Computed values

| Compound | Case | Method | Remark | IR intensity per cell with the field normal to the surface [km/mol] |
|---|---|---|---|---|
| low-cristobalite SiO$_2$(101) (single-silanol coverage: 4.9 nm⁻²) | band of the bend of OH bonded to Si (mixed with the Si-O stretch of OH bonded to Si; motion of the slab's own bonds; one mode per cell) at the reacting site after the step O-HfCl3* + H → O-HfCl2* + HCl (earlier: HfCl4 binds at O-H and loses Cl as HCl), simulation cell of 1.6 nm² | DFT (PBEsol) | not checked against measurements; the product may have lower forms | 7.1 |